Within r2SCAN, rutile ZnF2 (P42/mnm) is found to have a Bader partial charge averaged over Zn sites of 1.53 e and a Bader partial charge averaged over F sites of -0.77 e.
Within r2SCAN, ScRu2IrC (P4/mmm) is found to have a DOS(E$_F$) of 0.29 per eV per atom.
Within r²SCAN+rVV10 shifted to the HSE06 gap, RbCuThS$_3$ (Cmcm, #63) is found to have a static refractive index n(0) of 2.29, a high-frequency dielectric constant ε$_∞$ of 5.25, an index of refraction at 589 nm of 2.41, a birefringence Δn at long wavelengths of 0.215, a Δn at 589 nm of 0.270 and an Abbe no. of 14.
Tl$_2$UGeSe$_4$ (P2/m, #10) was studied in r²SCAN+rVV10, where its mean Bader basin volume V$_{Bader}$ of Tl equals 30.6 Å^3, its mean Bader basin volume V$_{Bader}$ of U equals 21.1 Å^3, its mean Bader basin volume V$_{Bader}$ of Ge equals 18.7 Å^3 and its mean Bader basin volume V$_{Bader}$ of Se equals 31.0 Å^3.
HfCoZnAl (F$\bar{4}$3m, #216) was studied in r2SCAN, where its electronic density of states N(E$_F$) with SO coupling equals 0.18 per eV per atom and its cohesive energy with SOC equals 4.27 eV per atom.
Within r²SCAN + spin-orbit coupling, ordered Ba$_{1.5}$Sr$_{0.5}$ZnWO$_6$ (R3m, #160) is found to have a magnitude of the valence-band spin splitting of 0.00 meV and a SOC-induced conduction-band spin splitting of 0.00 meV.
TiRh$_2$ (Pnma, #62) was studied in r2SCAN, where its real relative permittivity (n² − k²) at 633 nm equals 8.6 and its ε″(633 nm) equals 29.
Tl$_3$La$_2$ScSe$_6$ (C2/m, #12) was studied in r²SCAN+rVV10, where its calculated smallest same-k valence-to-conduction gap with SOC equals 1.61 eV.